According to PBEsol ΔSCF on r2SCAN+rVV10 geometries, a Si atom (bonded to 2 H and 2 N, and to Si of the surface) of intact adsorbed SiH2(NMe2)2 on bare Si(100) in the p(2×2) buckled-dimer reconstruction (adsorbed at an areal density of 0.85/nm²) (remark: its lab check passed, but had no case like this; partly dissociated, with a bond stretched by over 18%) has a Si 2p3/2 binding energy (referenced to the vacuum level of the adsorbate-free surface, calibrated to one measured line) of 105.50 eV and a Si 2p3/2 chemical shift referenced to the substrate's own Si 2p3/2 line of 1.16 eV.

According to LAK on r2SCAN geometries, an O atom (bonded to 1 In, 1 Ga and 2 Zn; 2.94 Å from the defect) at an O vacancy holding one H (charge +1; as H on metal; the missing O was bonded to 1 In and 2 Ga; nearest metals Ga at 2.1 Å, Ga at 2.4 Å, In at 2.7 Å, Zn at 3.2 Å and Zn at 3.2 Å) in amorphous phase of In-Ga-Zn-O with 2:1:2 cation stoichiometry (remark: such values missed their lab check; a learned potential made the glass) has an electric quadrupole coupling constant C_Q of the O-17 nucleus of 3.16 MHz.

According to DFT-r2SCAN, Lu-doped layered hexagonal Al0.83Sc0.17N (8.33% of cation sites, layers held flat) (zero stress, one Al36Sc8Lu4N48 special quasirandom structure (SQS)) (remark: not checked against measurements) has a lattice parameter a of 3.412 Å and a cell length c of 4.298 Å.

According to DFT-HSE06, La4CoCd [F-43m] (r2SCAN structure) has a ρ₀λ product (constant mean free path approximation) of 43.9 ×10⁻¹⁶ Ω m².

At the harmonic transition-state theory on r2SCAN+rVV10//rev-vdW-DF2 level, the reaction Si3H8* → SiH3SiH2SiH2* + H* on Ru/Si-terminated CsCl-type RuSi(110) (remark: the same calculation in rev-vdW-DF2 missed its lab check on barriers; an adsorbate has partly split; the surface itself rearranges; it probably has a faster way to split) shows a log₁₀ of the forward rate constant kf (s⁻¹) at 200 °C of 4.5, a log₁₀ of the forward rate constant kf (s⁻¹) at 300 °C of 5.9, a log₁₀ of the forward rate constant kf (s⁻¹) at 400 °C of 6.8 and a log10 of the reverse rate constant in s⁻¹ at 300 °C, per site at unit coverages of 7.0.

According to LAK ΔSCF on r2SCAN geometries, an In atom (with a share of the trapped electrons; neighbours O at 2.20, 2.28 and 2.34 Å; nearest metal Ga at 3.21 Å; 1.92 Å from the defect) at an O vacancy (charge 0; the missing O was bonded to 2 In, 1 Ga and 1 Zn; nearest metals In at 1.9 Å, In at 2.2 Å, Ga at 2.4 Å, Zn at 3.0 Å and Zn at 3.4 Å) in amorphous phase of In-Ga-Zn-O with 2:1:3 cation stoichiometry (remark: not checked against measurements; a learned potential made the glass; includes a lasting rearrangement of the glass) has an EB(In 3d) − ⟨EB(In 3d, defect-free film)⟩ of -0.40 eV.

According to ωB97M-V//ωB97X-D3(BJ), the gas-phase dissociation Ir(iPr-amd)(CO)⁻ → Ir(iPr-amd)⁻ (rearranged) + CO (iPr-amd: N,N'-diisopropylacetamidinato) (remark: not checked against measurements; far from the other functionals; includes a large, rough spin-orbit shift; a ground state's spin is unsure) has a ΔE of dissociation at 0 K of 3.41 eV.

At the r2SCAN+rVV10 with HSE06 band edges level, the As interstitial in AlSb [F-43m, no. 216] (best-case growth conditions for incorporation, μ_As = -0.74 eV with the elemental standard state as zero) (remark: a lower state may be missing; not checked against measurements) shows a formation energy at the VBM for charge state +1 of 2.75 eV, a formation energy at the VBM for charge state 0 of 3.41 eV, a formation energy at the VBM for charge state -1 of 4.18 eV, a formation energy at the VBM for charge state -2 of 6.91 eV and a formation energy ΔEf with the Fermi level at the center of the bandgap of 3.31 eV.

At the LAK on r2SCAN geometries level, an In atom (bonded to 5 O at 2.09 to 2.31 Å) in amorphous oxide of In and Zn in the atomic ratio 1:2 (defect-free, melt-quenched sample 1) (remark: such values missed their lab check, which had only other elements; a learned potential made the glass) shows a ¹¹⁵In nuclear quadrupole coupling constant (C_Q) of -149 MHz.

According to DFT-r2SCAN, a Ga atom (bonded to 5 O; 3.49 Å from the defect) at an O vacancy (charge 0; the missing O was bonded to 1 In and 2 Ga; nearest metals Ga at 1.6 Å, Ga at 1.7 Å, In at 2.2 Å, In at 3.3 Å and Ga at 3.5 Å) in amorphous oxide of In and Ga in the atomic ratio 1:2 (remark: not checked against measurements; a learned potential made the glass; with the core hole its sign may differ) has an initial-state Ga 1s binding energy relative to the average for gallium in the defect-free film of 0.23 eV and an initial-state gallium 1s core-electron binding energy minus that of the same atom without the defect of 0.04 eV.

At the DFT-r2SCAN level, a freestanding 0.75 nm (100) film of RuAl [Pm-3m, no. 221] (5-atomic-layer slab, Al termination on both surfaces, ordered O overlayer adsorbed on the upper one at a coverage of 5.6 atoms/nm²) shows a density of states at the Fermi energy per conductor atom of 0.395 states/(eV atom).

According to DD-PBE0, N on O's site in amorphous Ga2O3 (mean over sites, Fermi level at the conduction band minimum, against ½N2 and ½O2) (remark: a learned potential made the glass; not checked against measurements, and a related check on crystals missed) has an E^f (q = +1) of 6.92 eV and an E^f (q = -1) of 2.67 eV.